compound & case & theory & remark & result \\
\hline
amorphous Ga-Zn oxide (Ga:Zn = 1:5) & Zn atom (bonded to 3 O and 1 H; to 3 O without the defect; 2.11 Å from the defect) at an O vacancy holding two H (charge 0; as two H on metals; the missing O was bonded to 4 Zn; nearest metals Zn at 1.7 Å, Zn at 1.8 Å, Zn at 2.8 Å, Zn at 2.9 Å and Zn at 3.7 Å) & DFT-r2SCAN & not checked against measurements; a learned potential made the glass; with the core hole its sign may differ & initial-state Zn 1s binding energy relative to the average for zinc in the defect-free film 0.13 eV; initial-state ΔBE(Zn 1s) vs. the same atom without the defect -0.41 eV \\
InGaZnO4 (amorphous, low density, 5.53 g/cm³) & Zn atom (bonded to 4 O; 3.47 Å from the defect) at an O vacancy holding one H (charge +1; as H on metal; the missing O was bonded to 3 Ga and 1 Zn; nearest metals Ga at 2.1 Å, Zn at 2.2 Å, Ga at 2.4 Å, Ga at 2.5 Å and Ga at 3.1 Å) & DFT-r2SCAN & not checked against measurements; a learned potential made the glass; the structure isn't a minimum in HSE06; without the cell's charged background, about 0.2 eV higher per unit of positive charge; with the core hole its sign may differ & initial-state Zn 1s binding energy relative to the average for zinc in the defect-free film 0.44 eV; initial-state ΔBE(Zn 1s) vs. the same atom without the defect 0.27 eV \\
amorphous In-Zn-O with In:Zn = 1:5 & Zn atom (bonded to 4 O; 2.51 Å from the defect) at an O vacancy holding two H (charge 0; as two H on metals; the missing O was bonded to 3 In; nearest metals In at 2.0 Å, In at 2.3 Å, In at 2.8 Å, Zn at 3.5 Å and Zn at 3.6 Å) & DFT-r2SCAN & not checked against measurements; a learned potential made the glass; with the core hole its sign may differ & initial-state Zn 1s binding energy relative to the average for zinc in the defect-free film 0.39 eV; initial-state ΔBE(Zn 1s) vs. the same atom without the defect 0.08 eV \\
amorphous multicomponent oxide with In, Ga and Zn cations in a mole ratio of 2:3:1 & Zn atom (neighbours O at 1.91, 1.96, 2.03 and 2.07 Å; nearest metal Ga at 2.98 Å), defect-free quenched configuration #1 & DFT-r2SCAN & not checked against measurements; a learned potential made the glass & initial-state Zn 1s binding energy relative to the average for zinc in the defect-free film 0.39 eV \\
amorphous multicomponent oxide with In, Ga and Zn cations in a mole ratio of 1:1:2 & Zn atom (neighbours O at 1.92, 1.97, 1.98 and 2.06 Å; nearest metal Zn at 2.86 Å), defect-free quenched configuration #3 & DFT-r2SCAN & not checked against measurements; a learned potential made the glass & initial-state Zn 1s binding energy relative to the average for zinc in the defect-free film -0.20 eV \\
amorphous Ga-Zn oxide (Ga:Zn = 1:2) & Zn atom (bonded to 4 O; 3.94 Å from the defect) at interstitial H (charge -1; as a hydroxyl; nearest metals Zn at 2.3 Å, Zn at 2.4 Å, Ga at 2.6 Å, Ga at 2.6 Å and Ga at 2.9 Å) & DFT-r2SCAN & not checked against measurements; a learned potential made the glass; metals trap two of the electrons, and in HSE06 such forms are almost never as stable as charge +1; without the cell's charged background, about 0.2 eV higher per unit of positive charge; with the core hole its sign may differ & initial-state Zn 1s binding energy relative to the average for zinc in the defect-free film 0.14 eV; initial-state ΔBE(Zn 1s) vs. the same atom without the defect 0.08 eV \\
amorphous multicomponent oxide with In, Ga and Zn cations in a mole ratio of 4:2:3 & Zn atom (bonded to 4 O; 3.58 Å from the defect) at an O vacancy (charge 0; the missing O was bonded to 2 In and 2 Zn; nearest metals In at 2.1 Å, Zn at 2.1 Å, Zn at 2.6 Å, In at 3.2 Å and In at 3.5 Å) & DFT-r2SCAN & not checked against measurements; a learned potential made the glass; it may ionize in a larger cell; includes a lasting rearrangement of the glass; with the core hole its sign may differ & initial-state Zn 1s binding energy relative to the average for zinc in the defect-free film 0.34 eV; initial-state ΔBE(Zn 1s) vs. the same atom without the defect 0.51 eV \\
amorphous multicomponent oxide with In, Ga and Zn cations in a mole ratio of 5:1:3 & Zn atom (bonded to 4 O; 3.51 Å from the defect) at an O vacancy (charge +2; the missing O was bonded to 2 In, 1 Ga and 1 Zn; nearest metals In at 2.3 Å, In at 2.3 Å, Zn at 2.5 Å, Ga at 2.9 Å and In at 3.3 Å) & DFT-r2SCAN & not checked against measurements; a learned potential made the glass; the structure isn't a minimum in HSE06; includes a lasting rearrangement of the glass; without the cell's charged background, about 0.2 eV higher per unit of positive charge; with the core hole its sign may differ & initial-state Zn 1s binding energy relative to the average for zinc in the defect-free film 0.13 eV; initial-state ΔBE(Zn 1s) vs. the same atom without the defect 0.10 eV \\